The band of the Si-H stretch of SiH bonded to three C (the lower in wavenumber of 2 such; 2 modes per cell) at the reacting site after the step Si-H* + HfCl4 → Si-HfCl3* + HCl on 4H-SiC(0001) surface with each topmost Si atom terminated by one H (lateral cell size 1.0 nm²) was studied in r2SCAN+rVV10 (remark: the product may have lower forms), where its average interatomic distance in the bonds that stretch equals 1.522 Å and its Cartesian interatomic force constant along the bond equals 12.3 eV/Å².
Within r2SCAN+rVV10, a free-standing (100) film of 4 cation layers cut from polar orthorhombic (Pca21) HfO2 (polar axis c, in-plane lattice relaxed, with areas as cut, bare) (remark: not checked against measurements; the film left that phase as it relaxed, and what it became depends on the search) is found to have an effective coordination number (ECoN) of cation layer 1, counted from the surface (average of the two surfaces) of 5.2 and an effective coordination number (ECoN) of cation layer 2, counted from the surface (average of the two surfaces) of 6.3.
the gas-phase reaction As(nPr)3 → AsH(nPr)2 + propene was studied in transition-state theory on CCSD(T)//PBE0-D3(BJ) (remark: not checked against measurements), where its log10(k∞/s⁻¹) at 200 °C equals -15.6, its log10(k∞/s⁻¹) at 300 °C equals -10.4 and its log10(k∞/s⁻¹) at 400 °C equals -6.7.
Within DFT-PBEsol, BaTiO3 (perovskite) with vacancy concentrations of 1/8 V_Ba and 1/8 V_O per formula unit (lowest-energy arrangement identified, zero stress, space group Cm (No. 8)) (remark: not checked against measurements) is found to have a frequency of the lowest optical mode at Γ in the 38-atom cell without LO-TO splitting of 88 cm⁻¹ and a highest zone-centre optical phonon frequency in the 38-atom cell without LO-TO splitting of 856 cm⁻¹.
The reaction [C4H9S]* + MoCl5 → Cl* + [C4H9S]MoCl4 at a full inhibitor layer of butanethiol (bound by BuSH + OH* → C4H9S* + H2O; 2.7 per nm²), less one molecule per cell, on amorphous TiO2 with 4.1 OH/nm² (10 Pa gas pressure, 1.46 nm² cell) was studied in transition-state theory on HSE06-D3(BJ)//r2SCAN+rVV10 (remark: not checked against measurements; from a constrained structure, not a true saddle; one patch of a glass that a learned potential made; the products lie above the transition state; with estimated vibrations), where its Arrhenius activation energy at 400 °C, relative to the adsorbed state equals 0.46 eV, its log10 of the forward rate constant from the adsorbed state (s⁻¹) at 400 °C equals 9.8 and its decadic logarithm of the reaction probability per incident molecule at 400 °C equals 0.0.
Within r2SCAN+rVV10, Re single atom on freestanding graphene with a V6 hole (one C6 ring removed) edged by 6 substitutional O atoms (at its adsorption site) (remark: this method missed its lab check) is found to have an absolute out-of-plane displacement from the sheet mid-plane of 2.27 Å.
Within harmonic transition-state theory on RPBE//rev-vdW-DF2, the elementary step NH3* + O* → NH2* + OH* on Ru(10-11) is found to have a log10 of the forward rate coefficient in s⁻¹ per surface site at 200 °C, for unit coverages of the reactants of 2.2, a log10 of the forward rate coefficient in s⁻¹ per surface site at 300 °C, for unit coverages of the reactants of 3.8, a log10 of the forward rate coefficient in s⁻¹ per surface site at 400 °C, for unit coverages of the reactants of 5.0 and a common logarithm of the rate constant of the back reaction in s⁻¹ per site, at 300 °C and unit coverages of 7.5.
a (21-30) 180° domain wall decorated with a nitrogen vacancy in wurtzite AlN (IDB* with kinks 2.5 u.c. apart, migration step = shift of the existing kinks, q = +3, A_wall = 82 Å² per defect) was studied in r2SCAN on r2SCAN+rVV10 geometries (remark: not checked against measurements; one structure has almost no gap; uncorrected for its images' field, which can attract the wall), where its defect–domain-wall binding energy (positive = attractive) equals 0.506 eV and its absolute difference in defect energy between the two domains equals 0.000 eV.
An O atom (bonded to 3 In at 2.02 to 2.20 Å) in amorphous In2O3 (defect-free, quenched sample 4) was studied in r2SCAN with semicore states (remark: such values missed their lab check; a learned potential made the glass), where its oxygen-17 quadrupolar coupling C_Q equals 5.56 MHz.
Within HSE06 on r2SCAN geometries, a Ga atom (bonded to 4 O; 3.72 Å from the defect) at an O vacancy (charge 0; the missing O was bonded to 1 Ga and 3 Zn; nearest metals Ga at 1.5 Å, Zn at 1.5 Å, Zn at 2.6 Å, Zn at 2.7 Å and Ga at 3.6 Å) in InGaZnO4 (amorphous) (remark: such values missed their lab check; a learned potential made the glass) is found to have a ⁷¹Ga quadrupole coupling C_Q (eQV_zz/h) of 9.2 MHz.
Within DFT-r2SCAN, monoclinic (P21/c) Hf0.5Zr0.5O2 with Ti on 6.25% of the cation sites (clamped to the polar phase's (111) plane at -2% biaxial strain, in its own lowest orientation, one quasi-random Hf15Zr15Ti2O64 cell) (remark: not checked against measurements; the monoclinic phase is strongly distorted) is found to have a computed band gap Eg (counting any defect levels) of 3.73 eV.
Within transition-state theory on rev-vdW-DF2//r2SCAN+rVV10, the reaction [C4H9O3P]H* + Hf(MeCp)2Me(OMe) → [C4H9O3P]Hf(MeCp)2(OMe)* + CH4 (Hf(MeCp)2Me(OMe) = methoxo(methyl)bis(methylcyclopentadienyl)hafnium) at a full inhibitor layer of butylphosphonic acid (bound by BuPO3H2 + OH* → PC4H10O3* + H2O; 3.4 per nm²) on amorphous SiO2 with 4.1 OH/nm² (10 Pa gas pressure, 1.45 nm² cell) (remark: not checked against measurements; from a constrained structure, not a true saddle; one patch of a glass that a learned potential made; the slab has a lower form; the top may be a constrained point on the way into the layer; with estimated vibrations) is found to have an Arrhenius activation energy at 250 °C, relative to the adsorbed state of 1.52 eV, a log10 of the forward rate constant from the adsorbed state (s⁻¹) at 250 °C of -3.5 and a decadic logarithm of the reaction probability per incident molecule at 250 °C of -15.2.
the splitting of the silicon model compound SiH(SiH3)(OH)-SiH3 at the Si-Si bond by the HF2⁻ anion in water (explicit solvation by 3 further H2O, 1 mol dm⁻³ etchant, by an associative mechanism) was studied in DLPNO-CCSD(T)/CBS//B3LYP-D4 plus ωB97M-V/SMD solvation (remark: this method missed its lab check), where its free energy of the product complex with respect to the isolated reactants at 25 °C equals -98.5 kJ mol⁻¹.
An Al_i center in Al2Sc in Fd-3m, cubic was studied in r2SCAN + dilute-defect thermodynamics (remark: not checked against measurements; a host atom left its site as it relaxed), where its effective defect formation energy in the stoichiometric compound at low temperature equals 3.89 eV.
The reaction Hf(NMe2)4 → C8H23HfN4* + H* (by C-H scission; Hf(NMe2)4 = tetrakis(dimethylamido)hafnium) at a full inhibitor layer of butanethiol (bound by BuSH → C4H9S* + ½ H2; 5.6 per nm²), less one molecule per cell, on clean (110) surface of copper (10 Pa gas pressure, 1.08 nm² cell) was studied in transition-state theory on rev-vdW-DF2//r2SCAN+rVV10 (remark: not checked against measurements; the inhibitors move aside, over an unknown barrier; with estimated vibrations), where its Arrhenius activation energy at 250 °C, relative to the adsorbed state equals 2.14 eV, its log10 of the forward rate constant from the adsorbed state (s⁻¹) at 250 °C equals -10.7 and its decadic logarithm of the reaction probability per incident molecule at 250 °C equals -24.5.
the Ir/Re/Ir trilayer of fcc Ir(111) and hcp Re(0001), the Re being 4 atomic planes thick (ordered from bottom to top, strained by ≤ 1%, parallel close-packed rows, top and bottom leads aligned) was studied in r2SCAN + Landauer transport (remark: this method missed its lab check on sharp joins of pure metals; an idealized interface), where its specific resistance (resistance × area) equals 1.03 fΩ m², its mean electron reflection probability equals 65.7 % and its areal Landauer conductance equals 0.6376 ×10¹⁵ S/m².
Ge on Al's site in α-Al2O3 in R-3c (charge 0, spin 1/2, about C3 symmetry, nucleus: O with 3 Al at 1.85 to 1.97 Å and 1 Ge at 2.12 Å, 2.12 Å from the atom with the most spin, mean of 3 alike) was studied in PBEsol on HSE06 geometries (remark: this charge is never the stable one), where its isotropic part of the ¹⁷O hyperfine tensor equals -50.0 MHz, its A_dip(¹⁷O) (A∥ = A_iso + 2A_dip) equals -9.97 MHz, its quadrupolar coupling constant χ of oxygen-17 equals 2.19 MHz and its Voronoi spin population of the atom equals 0.064 electrons.
the Os/Mo interface with (0001)_hcp ∥ (110)_bcc (stacking from bottom to top, 15:14 coincidence cell, strain ≤ 0.7%, close-packed rows rotated by 11° from one crystal to the next) was studied in DFT-r2SCAN (remark: an idealized interface), where its Q_Bader/A of the lower Os equals -3.7 e/nm² and its top Mo net Bader charge per unit interface area equals 3.7 e/nm².
A Rh_Ga center in CuAu-ordered AlAs2Ga in P-4m2, tetragonal (atomically ordered alloy) was studied in DFT-HSE06, where its Rh–As nearest-neighbour bond length for charge -1 equals 2.44 Å, its off-center displacement of Rh (charge state -1) equals 0.02 Å, its Rh–As nearest-neighbour bond length for charge -2 equals 2.43 Å and its off-center displacement of Rh (charge state -2) equals 0.12 Å.
Butanethiol adsorbed on clean (110) surface of tantalum (10 Pa gas pressure, 1.23 nm² cell) was studied in transition-state theory on rev-vdW-DF2//r2SCAN+rVV10 (remark: this method missed its lab check on desorption), where its log10 θeq of the intact molecule at 250 °C, neglecting reactions equals 0.0.
Within transition-state theory with Eckart tunneling on r2SCAN-D4//ωB97X-D3(BJ), the gas-phase insertion Pt(MeCp)(CH3)3 + SiH2 → Pt(SiH2CH3)(MeCp)(CH3)2 (remark: the same calculation in ωB97M-V missed its lab check on rates; a lower saddle may exist; may be far slower at low pressure) is found to have a log10(k∞/cm³ molecule⁻¹ s⁻¹) at 100 °C of -11.9, a log10(k∞/cm³ molecule⁻¹ s⁻¹) at 200 °C of -12.5, a log10(k∞/cm³ molecule⁻¹ s⁻¹) at 300 °C of -12.9 and a log10(k∞/cm³ molecule⁻¹ s⁻¹) at 400 °C of -13.1.
Within r2SCAN+rVV10, rock salt Ga0.75Sc0.25N with Al on 33.3% of the cation sites (stress-free, one quasi-random Ga20Al16Sc12N48 cell) is found to have a cell volume normalised by the number of cation sites of 19.03 Å³.
Within B2GP-PLYP-D3(BJ)//ωB97X-D3(BJ), gaseous TaOF (name: fluorooxotantalum) (remark: not checked against measurements; lacks the spin-orbit correction) is found to have a vertical detachment energy of the anion of 1.69 eV.
The Va_O–C_O complex in HZO in Pc, monoclinic (polar orthorhombic phase, Hf and Zr in alternate (001) planes, charge 0, on the O site with 2 Zr at 2.03 to 2.16 Å and 1 Hf at 2.13 Å and the O site with 2 Zr at 2.04 to 2.16 Å and 1 Hf at 2.13 Å, atom: C with 2 Zr at 2.11 to 2.18 Å, 2 Hf at 2.20 to 2.32 Å and 2 O at 2.63 to 2.67 Å, part of the defect) was studied in PBEsol ΔSCF on r2SCAN geometries (remark: such values missed their lab check), where its C 1s XPS chemical shift vs. C on the O site (q = -2) equals 1.06 eV.